Computed values

The N_O–Al_Hf pair in ordered Hf0.5Zr0.5O2 (Pc) (polar orthorhombic phase, Hf and Zr in alternate (001) planes, charge -1, spin 1/2, on the O site with 2 Hf and 1 Zr at a mean 2.11 Å, about C1 symmetry, nucleus: O with 1 Al at 1.99 Å, 1 Hf at 2.01 Å and 1 Zr at 2.14 Å, 2.64 Å from the atom with the most spin) was studied in DD-PBE0 on HSE06 geometries (remark: this charge is never the stable one; the sign means little, as η is near 1), where its quadrupole coupling eQVzz/h of ¹⁷O equals -1.56 MHz. Al on Hf's site next to In on Hf's site in monoclinic HfO2 (P21/c) (charge -1, spin 1/2, about C1 symmetry, nucleus: O with 3 Hf at 2.10 to 2.14 Å and 1 O at 2.15 Å, 2.15 Å from the atom with the most spin) was studied in r2SCAN on HSE06 geometries (remark: this charge is never the stable one), where its quadrupole coupling eQVzz/h of ¹⁷O equals -4.85 MHz and its net spin on the atom (in its Voronoi cell) equals 0.374 electrons. The F_O–F_O pair in α-alumina (charge -1, spin 1/2, about C1 symmetry, nucleus: O with 4 Al at 1.80 to 2.06 Å, 2.97 Å from the atom with the most spin) was studied in r2SCAN on HSE06 geometries (remark: this charge is never the stable one; the sign means little, as η is near 1), where its quadrupole coupling eQVzz/h of ¹⁷O equals 2.22 MHz. The Zn_Ga–Fe_Ga pair in β-gallium oxide (charge +1, spin 3/2, on the Ga site with 4 O at a mean 1.84 Å and the Ga site with 6 O at a mean 2.00 Å, about C1 symmetry, nucleus: O with 1 Fe at 1.86 Å and 2 Ga at 1.89 Å, 1.86 Å from the atom with the most spin) was studied in r2SCAN on HSE06 geometries (remark: the ground state is unsure), where its quadrupole coupling eQVzz/h of ¹⁷O equals 6.64 MHz and its net spin on the atom (in its Voronoi cell) equals 0.066 electrons. Within r2SCAN on HSE06 geometries, Pd_Zr in monoclinic zirconia (P21/c) (charge +1, spin 1/2, about C1 symmetry, nucleus: O with 3 Zr at 2.03 to 2.18 Å, 2.99 Å from the atom with the most spin) (remark: a lower, rearranged state exists) is found to have a quadrupole coupling eQVzz/h of ¹⁷O of -1.14 MHz and a net spin on the atom (in its Voronoi cell) of 0.032 electrons. N on O's site next to N on O's site in cubic Y2O3 (Ia-3) (charge +2, spin 1, about C2 symmetry, nucleus: O with 4 Y at 2.22 to 2.35 Å, 3.03 Å from the atom with the most spin, mean of 2 alike) was studied in DFT-HSE06 (remark: the sign means little, as η is near 1), where its quadrupole coupling eQVzz/h of ¹⁷O equals 0.49 MHz and its field-gradient asymmetry η equals 0.94. Cr_Ge in rutile germanium dioxide (P42/mnm) (charge -1, spin 3/2, about D2h symmetry, nucleus: O with 3 Ge at 1.87 to 1.92 Å, 3.94 Å from the atom with the most spin, mean of 8 alike) was studied in r2SCAN on HSE06 geometries, where its quadrupole coupling eQVzz/h of ¹⁷O equals 7.82 MHz and its net spin on the atom (in its Voronoi cell) equals 0.001 electrons. Within r2SCAN on HSE06 geometries, B on Mg's site next to interstitial H in MgO (Fm-3m) (charge +1, spin 1/2, about Cs symmetry, nucleus: O with 1 H at 1.15 Å and 5 Mg at 2.12 to 2.14 Å, 2.62 Å from the atom with the most spin) (remark: this charge is never the stable one) is found to have a quadrupole coupling eQVzz/h of ¹⁷O of -4.93 MHz and a net spin on the atom (in its Voronoi cell) of 0.157 electrons. H_i in ZrSiO4 (zirconium silicate) (I41/amd) (charge 0, spin 1/2, about C1 symmetry, nucleus: O with 1 Si at 1.61 Å and 2 Zr at 2.21 to 2.22 Å, 2.22 Å from the atom with the most spin) was studied in DFT-HSE06 (remark: this charge is never the stable one; the sign means little, as η is near 1), where its quadrupole coupling eQVzz/h of ¹⁷O equals -2.69 MHz and its field-gradient asymmetry η equals 0.92.